Calculated properties

CdO7P2Rb2 (space group P21/c) | r2SCAN shifted to the HSE06 gap | threshold energy for direct absorption of 1 per micrometer: 6.00 eV | calculated absorption onset relative to the band gap: 0.62 eV | threshold energy for direct absorption of 10 per micrometer: 7.09 eV | direct absorption coefficient at 589 nm: 0.00 per μm | η_max of an ideal 0.5 μm thick solar cell (direct transitions only): 0.0 %
Tl2MoBr6 (space group I4/m) | r2SCAN+U+rVV10 | C16: -2.4 GPa
Ca7Ge6 (space group Pnma) | r²SCAN | C44: 39.1 GPa | C55: 34.0 GPa | C66: 35.3 GPa
La2PtSr (space group R3m) | r²SCAN | root-mean-square Fermi velocity: 2.40 ×10⁵ m/s | electrical resistivity times electron MFP: 36.2 ×10⁻¹⁶ Ω m² | lowest free-carrier plasma energy: 1.61 eV | largest intraband plasma frequency: 2.05 eV | figure of merit ρλ along the optimal transport axis: 31.5 ×10⁻¹⁶ Ω m² | ρλ figure of merit along the worst transport axis: 51.5 ×10⁻¹⁶ Ω m²